DFT results

InGaZnO4 [#10], nearest-neighbor Zn_{Ga}–W_{In} pair, Ga and Zn ordered in rows, charge 0, spin 1, on the In site with 6 O at a mean 2.19 Å, about Cs symmetry, nucleus: Zn with 4 O at 1.97 to 2.07 Å, part of the defect, 3.62 Å from the atom with the most spin
functional: DD-PBE0 on HSE06 geometries
remark: sensitive to the k-mesh
⁶⁷Zn quadrupolar coupling constant CQ: 8.33 MHz
spin density integrated over the atom's Voronoi cell: 0.002 electrons

wurtzite AlN, nearest-neighbor Zn_{Al}–Ge_{Al} pair, charge +1, spin 1/2, about C1 symmetry, nucleus: Zn with 4 N at 1.95 to 2.22 Å, part of the defect, 2.22 Å from the atom with the most spin
functional: DD-PBE0 on HSE06 geometries
⁶⁷Zn quadrupolar coupling constant CQ: 52.3 MHz
spin density integrated over the atom's Voronoi cell: 0.048 electrons

B4 ZnO, nearest-neighbor Va_{Zn}–S_{O} pair, charge +1, spin 1/2, about C1 symmetry, nucleus: Zn with 3 O at 1.92 to 1.93 Å and 1 S at 2.69 Å, 2.69 Å from the atom with the most spin
functional: HSE06
⁶⁷Zn quadrupolar coupling constant CQ: 45.6 MHz
ηQ: 0.12
spin density integrated over the atom's Voronoi cell: 0.060 electrons
site-projected net spin of s character (PAW sphere): 0.002 electrons
PAW-sphere p spin population of the atom: 0.014 electrons
d-orbital spin population in the atom's PAW sphere: 0.011 electrons